[r2SCAN+rVV10 with HSE06 band edges] Si2Se3S (Cm), S vacancy: zero phonon line (hole capture at charge -1) = 2.66 eV, relaxation energy (hole capture at charge -1) = 0.51 eV, mean phonon energy (hole capture at charge -1) = 24 meV, lower bound on the Huang Rhys factor (hole capture at charge -1) = 21.3, classical barrier to nonradiative capture (hole capture at charge -1) = 2.26 eV, emission peak if radiative (hole capture at charge -1) = 2.15 eV
[r2SCAN+rVV10] HfP2S6 (R3): cohesive energy with spin-orbit coupling = 4.31 eV/atom
[r2SCAN+rVV10 with HSE06 band edges] Ba3Sb2S7 (C2/c), Sb vacancy, site 8f at 0.23 0.03 0.99 (remark: further charges may be stable): unpaired electrons (charge +2) = 1, unpaired electrons (charge +1) = 0.00, unpaired electrons (charge -1) = 0.00
[r2SCAN meta-GGA] rhombohedral Cr3Cu2GeS8 (R-3m, no. 166), (0001) slab, Ge termination above Cu: work function = 5.0 eV
[r2SCAN meta-GGA] hexagonal WSi2 (P6222), (10-11) surface, ending in half a plane of Si over Si, from the bulk band edges: ionization energy = 4.5 eV
[r2SCAN with HSE06 band edges] monoclinic DyI3O9 (P2_1/c, no. 14), S atom occupying an O lattice site, Wyckoff position 4e at (0.37, 0.66, 0.05), chemical potentials fixed by the host's decomposition products (remark: further charges may be stable): formation energy with Fermi level in mid gap = 8.30 eV
[r2SCAN+U] BaCrF4 (I4/mcm), (101) surface, ending in half a plane of Cr over F, from the bulk band edges: ionization energy = 4.7 eV
[r2SCAN with HSE06 band edges] orthorhombic Ba4O8RhSb (Cmmm, no. 65), interstitial Sb (remark: further charges may be stable): unpaired electrons (charge +3) = 0.00, unpaired electrons (charge +2) = 1